Simulation summary

PET-OMat-S (machine-learned potential) run on α-Ti in P63/mmc, Hf substituting for Ti, 1 in 36 finished: substitutional energy = 0.17 eV
optB86b-vdW run on ScLi6Na in R-3m, rhombohedral, Zn_Li center (next to 4 Li, 1 Na and 3 Sc), 1 of 24 replaced (remark: doubtful: it includes the strain energy of another functional's geometry) finished: substitutional energy = -0.86 eV
GGA-PBE run on Sc3BIn in R-3m, rhombohedral, C_B center, 1 of 7 replaced finished: substitutional energy = -1.40 eV
MACE-MPA-0 (machine-learned potential) run on 6H-silicon carbide, N_C center (site 3 of 3), 1 of 24 replaced finished: substitutional energy = -0.96 eV
GGA-PBE run on TaSi5C6 in P3m1, trigonal, B_C center (site 3 of 6), 1 of 24 replaced finished: substitutional energy = 1.75 eV
RPBE run on Mg3SSeTe in Imm2, orthorhombic, Br_S center, 1 of 5 replaced (remark: doubtful: it includes the strain energy of another functional's geometry) finished: substitutional energy = 1.74 eV
GGA-PBEsol run on Al3GaMg2O8 in R-3m, rhombohedral, Co_Al center, 1 of 6 replaced finished: substitutional energy = 5.14 eV
PET-MAD-S 1.6 (machine-learned potential) run on PtSSe in P3m1, trigonal, Cl_Se center (site 3 of 4), 1 of 12 replaced (remark: doubtful: it includes the strain energy of another functional's geometry) finished: substitutional energy = 0.25 eV
SevenNet-l3i5 (machine-learned potential) run on rutile magnesium fluoride in P42/mnm, tetragonal, S_F center, 1 of 16 replaced finished: substitutional energy = 6.94 eV
PET-OMat-S (machine-learned potential) run on SnPtS in P213, cubic, Te_S center, 1 of 8 replaced finished: substitutional energy = 0.67 eV
revTPSS run on GeSi2N4 in Pm, monoclinic, Sb_Ge center (site 2 of 2), 1 of 4 replaced (remark: doubtful: it includes the strain energy of another functional's geometry) finished: substitutional energy = 4.55 eV
PBE+D3 run on GaIn3P2As2 in P-4m2, tetragonal, Ge_Ga center, 1 of 4 replaced (remark: doubtful: it includes the strain energy of another functional's geometry) finished: substitutional energy = 1.02 eV
GGA-PBE run on GeSi5 in Imm2, orthorhombic, Ga_Si center (next to 2 Ge and 2 Si), 1 of 25 replaced finished: substitutional energy = 0.51 eV
GGA-PBEsol run on GeSi5N8 in Pm, C substituting for N (site 5 of 8), 1 in 16 finished: substitutional energy = 3.73 eV
GGA-PBEsol run on SnSi5C6 in P3m1, trigonal, B_C center (site 6 of 6), 1 of 24 replaced (remark: doubtful) finished: substitutional energy = 0.80 eV
GGA-PBE run on VInCd2As4 in I-4, tetragonal, Au_Cd center (site 2 of 2), 1 of 8 replaced finished: substitutional energy = 0.77 eV